Simulation summary

When the reaction CH2CH* → CH2* + CH* on Ru/Si-terminated CsCl-type RuSi(110) is calculated with harmonic transition-state theory on rev-vdW-DF2 (remark: this method missed its lab check on barriers), the log10 k$_{fwd}$ (s⁻¹) at 200 °C is -3.2, the log10 k$_{fwd}$ (s⁻¹) at 300 °C is -0.4, the log10 k$_{fwd}$ (s⁻¹) at 400 °C is 1.6 and the log10 k$_{b}$ (s⁻¹ per site, unit coverages) at 300 °C is 6.7.
We ran r²SCAN + transition-state theory with r²SCAN vibrations on Al$_{3}$Ti intermetallic (I4/mmm) (stoichiometric composition, Strukturbericht D0_22) (remark: this method missed its lab check on diffusion in compounds; uses lower magnetic states in which it wasn't relaxed; a lower path may exist) and found that its diffusion activation energy Q in the c direction at 300 °C for net transport of entire formula units (not tracer diffusion) is 5.36 eV, its lg(D$_{∥c}$/(cm²/s)) for net, non-tracer transport of complete formula units, T = 100 °C is -70.2, its lg(D$_{∥c}$/(cm²/s)) for net, non-tracer transport of complete formula units, T = 300 °C is -45.0, its lg(D$_{∥c}$/(cm²/s)) for net, non-tracer transport of complete formula units, T = 400 °C is -38.0, its pre-exponential factor of the net-transport (non-tracer) diffusion coefficient of whole formula units along the c axis is 100 cm²/s and its activation volume of the effective mass-transport diffusion coefficient of complete formula units, non-tracer, ∥ c is 1.25 atomic volumes.
When ScNiP (scandium nickel phosphide) (Pnma) (r2SCAN-relaxed structure, b < a < c) is calculated with PBEsol + Boltzmann transport with a constant relaxation time (remark: the same calculation in r2SCAN missed its lab check on Hall coefficients for a constant mean free path; its Fermi surface is small, so slight doping could change this greatly; the mean Hall coefficient's sign depends on the scattering that is assumed; so anisotropic that a polycrystal's value can lie far from the mean), the low-field ordinary Hall constant at 295 K for a field applied along the a direction (positive if hole-like) is -266 ×10⁻¹⁰ m³/C, the low-field ordinary Hall constant at 295 K for a field applied along the b direction (positive if hole-like) is 96.3 ×10⁻¹⁰ m³/C, the ordinary weak-field Hall coefficient at 295 K with the field along the c axis (negative for electron-like carriers) is 282 ×10⁻¹⁰ m³/C and the ordinary ⟨R$_{H}$⟩ (295 K, B → 0, orientation average) is 37.5 ×10⁻¹⁰ m³/C.
When SiH3OC(CH3)(CHC(CH3)(O)) adsorbed on Sc/Si-terminated ScSi(010) (axes c < a < b) is calculated with detailed balance with unit sticking on r²SCAN+rVV10//rev-vdW-DF2 (remark: the same calculation in rev-vdW-DF2 missed its lab check on binding energies; the program warned about an electronic state; a lower, chelated state may have been missed), the log10 k$_{des}$ (s⁻¹) at 200 °C is -19.0, the log10 k$_{des}$ (s⁻¹) at 300 °C is -12.2 and the log10 k$_{des}$ (s⁻¹) at 400 °C is -7.4.
We ran LAK on r²SCAN geometries on an O atom (bonded to 1 Ga and 2 Zn; to 1 Ga and 3 Zn without the defect; 3.53 Å from the defect) at interstitial H (charge -1; as a hydroxyl; nearest metals Ga at 2.3 Å, Ga at 2.4 Å, Zn at 2.6 Å, Zn at 2.6 Å and Zn at 2.6 Å) in amorphous In-Ga-Zn-O (In:Ga:Zn = 2:1:1) (remark: such values missed their lab check; a learned potential made the glass; it may ionize in a larger cell; metals trap two of the electrons, and in HSE06 such forms are almost never as stable as charge +1) and found that its oxygen-17 quadrupolar coupling C_Q is 4.30 MHz.
When O bound to a monovacancy in Ru (P6$_{3}$/mmc) (nearest neighbors of O: 3 Ru) is calculated with r²SCAN+rVV10 on rescaled r²SCAN geometries (remark: not checked against measurements), the binding energy of interstitial oxygen to the vacancy excluding ZPE (positive for attraction) is 2.66 eV and the trapping energy of interstitial oxygen at the vacancy (positive if trapping is favourable, including r2SCAN zero-point energy) is 2.70 eV.
When the reaction Mo(CO)6* → Mo(CO)5* + CO* on Si-terminated tetragonal MoSi2(112) precovered with 2.4 Cl per nm² (1.65 nm² cell) is calculated with RPBE//rev-vdW-DF2, the reverse activation energy relative to the separately adsorbed products is 1.58 eV and the transition-state energy relative to the gas-phase reactant is 2.13 eV.
When non-polar orthorhombic (Pbcn) Hf0.5Zr0.5O2 (clamped to the polar phase's (001) plane at -1% biaxial strain, in its own lowest orientation, one quasi-random Hf16Zr16O64 cell) is calculated with DFT (LDA) (remark: not checked against measurements), the smallest of the three pseudocubic lattice parameters is 4.947 Å, the intermediate edge length of the pseudocubic cell is 5.146 Å and the longest cell edge in the pseudocubic setting is 5.584 Å.
We ran r²SCAN+rVV10 on r²SCAN geometries on cleavage through a sheet of Sn on Si sites in the (111) plane of Si (Fd-3m) (1.95 Sn per nm² or 1 per 4 primitive cells of the plane, neutral cell, cut between atomic planes 2.36 Å apart) (remark: not checked against measurements; may depend on the slab's thickness; less certain, as the guest may lift the face's reconstruction) and found that its change in relaxed work of separation per Sn atom (bulk-to-surface segregation energy, negative if embrittling) is -0.75 eV, its relative shift of the relaxed separation work from the pure-crystal value is -7.1 % and its relaxed cleavage energy (sum over both faces) is 3.07 J/m^2.
We ran r²SCAN+SOC on Lu5Si3 (P63/mcm) (r2SCAN structure) and found that its resistivity–mean free path product for transport along a, constant-λ approximation is 40.8 ×10⁻¹⁶ Ω m², its c-axis ρ₀λ figure of merit in the constant-mean-free-path approximation is 31.8 ×10⁻¹⁶ Ω m² and its resistivity scaling figure of merit ρλ (constant-λ approximation, from orientation-averaged σ) is 37.3 ×10⁻¹⁶ Ω m².
We ran DFT (r2SCAN) on C at the coincidence interface of Ru(0001) with O-terminated α-quartz SiO2(0001) (most stable site, one solute atom per 0.82 nm², matched at 13:4 surface cells, rotated by 13.9°, SiO2 strained by -0.9% and -0.9%) (remark: an idealized interface, with no sites tried inside the SiO2) and found that its shortest C–O interatomic distance involving the solute is 1.32 Å, its Bader charge of the C solute is 0.25 e and its C solute Voronoi volume is 8.9 Å³.
We ran ωB97M-V//ωB97X-D3(BJ) on gaseous SiMe2(NMe2) (name: (dimethylamido)dimethylsilicon) (remark: not checked against measurements) and found that its ionization energy without geometry relaxation is 6.34 eV, its adiabatic ionization energy is 5.31 eV, its vertical electron affinity is 0.20 eV, its adiabatic electron affinity is 0.91 eV and its vertical electron detachment energy of the anion is 1.66 eV.
We ran ωB97M-V//ωB97X-D3(BJ) on the gas-phase dissociative ionization e⁻ + ZnEt(iBu) → Zn(iBu)⁺ + C2H5 + 2 e⁻ (remark: not checked against measurements) and found that its thermodynamic threshold energy at 0 K is 9.59 eV.
We ran HSE06 on r²SCAN geometries on an O atom (bonded to 3 Ga; 3.02 Å from the defect) at an O vacancy holding one H (charge +1; as H on metal; the missing O was bonded to 2 In and 1 Ga; nearest metals Ga at 1.5 Å, In at 2.2 Å, In at 2.7 Å, Ga at 3.5 Å and Ga at 3.6 Å) in a-InGaZnO$_{4}$ cooled at a rate of 270 × 10¹² K/s (remark: such values missed their lab check; a learned potential made the glass) and found that its oxygen-17 quadrupolar coupling C_Q is 7.17 MHz.
When gallium replacing silicon at the carbon-core 30° Shockley partial basal dislocation in SiC (P6$_{3}$mc) (4H polytype, Burgers vector 1/3⟨1-100⟩, line along ⟨11-20⟩, glide plane (0001), core structure: glide set, with its core atoms paired along the line, one defect per 12.3 Å of line) is calculated with HSE06 on r²SCAN geometries (remark: the same calculation in r2SCAN missed its lab check in Si), the defect–dislocation binding energy for q = -1, positive for attraction is 0.43 eV and the defect–dislocation binding energy for q = 0, positive for attraction is 1.12 eV.
We ran RPBE + transition-state theory with a kT/h prefactor on near-interface oxygen vacancy in a-Al$_{2}$O$_{3}$/a-InGaZnO$_{4}$ (6.4 Å into the amorphous InGaZnO4 from interface 1, total charge 0, reaction: the O vacancy + H2 → 2 H on its cations) (remark: one path at one site in one model; an end point may not be fully relaxed; more than one step, with one saddle converged; not checked against measurements) and found that its base-10 logarithm of the zero-point-corrected forward rate in s⁻¹ at 125 °C is -4.9 and its base-10 logarithm of the zero-point-corrected forward rate in s⁻¹ at 400 °C is 2.6.